First-principles data

## tetragonal Nb3Te2 (space group I4/mmm), (001) biaxial strain, ε = +2%
r²SCAN+D3(BJ) results
near-Fermi-level density of states (DOS, window half-width ≈ 0.2 eV): 0.505 states/eV per atom
mean biaxial stress (tension positive): 5.188 GPa

## trigonal Au2Pt2Mo (space group P-3m1)
r2SCAN meta-GGA results
near-Fermi-level density of states (DOS, window half-width ≈ 0.2 eV): 0.803 states/eV per atom

## LuMo5 (space group P4/mmm)
WC results
near-Fermi-level density of states (DOS, window half-width ≈ 0.2 eV): 0.767 states/eV per atom

## tetragonal Sn2PtSrSi (space group I4mm), at the lattice parameters of BaPtSn2Si
LDA+U results
near-Fermi-level density of states (DOS, window half-width ≈ 0.2 eV): 0.298 states/eV per atom

## B2 PdMn
r²SCAN+rVV10 results
remark: not the ground state
near-Fermi-level density of states (DOS, window half-width ≈ 0.2 eV): 0.510 states/eV per atom
spin polarization near the Fermi level: -45.94 %
maximum local spin moment: 4.235 μ_B
experimental value: PdMn (P4/mmm): ordered moment 4.4 μB (for Mn, neutron diffraction)

## tetragonal Au4AgCa2Sb3 (space group P-4m2)
MN15-L results
near-Fermi-level density of states (DOS, window half-width ≈ 0.2 eV): 0.303 states/eV per atom

## cubic AlTe (space group Fm-3m)
PBEsol+D3(BJ) results
near-Fermi-level density of states (DOS, window half-width ≈ 0.2 eV): 0.430 states/eV per atom
mean carrier speed at the Fermi energy: 10.19 10⁵ m/s

## cubic FeZrBa2O6 (space group Fm-3m)
MS-B86bl results
near-Fermi-level density of states (DOS, window half-width ≈ 0.2 eV): 0.431 states/eV per atom
spin polarization near the Fermi level: -100 %
maximum local spin moment: 1.651 μ_B

## trigonal La3GeTe2 (space group P-3m1)
AM05 results
near-Fermi-level density of states (DOS, window half-width ≈ 0.2 eV): 0.404 states/eV per atom

## orthorhombic Al3ZrHf2 (space group Cmmm)
HISS results
near-Fermi-level density of states (DOS, window half-width ≈ 0.2 eV): 0.500 states/eV per atom

## orthorhombic InPd3 (space group Pmmn)
r2SCAN meta-GGA results
near-Fermi-level density of states (DOS, window half-width ≈ 0.2 eV): 0.348 states/eV per atom

## orthorhombic Cu2Zr (space group Cmcm)
LAK results
near-Fermi-level density of states (DOS, window half-width ≈ 0.2 eV): 0.870 states/eV per atom